Simulation summary

When PdPtSi<sub>2</sub> (space group Pmn2<sub>1</sub>) is calculated with HSE06, the electronic density of states near the Fermi level (within about 0.4 eV) is 0.199 states/eV per atom, the Voigt–Reuss–Hill shear modulus is 79.13 GPa, the VRH Young's modulus is 207.4 GPa, the highest Γ-point phonon frequency of the simulation cell is 410.1 cm⁻¹, the isotropic Poisson ratio (VRH) is 0.311 and the aggregate compressional wave velocity V<sub>P</sub> is 5.356 km/s.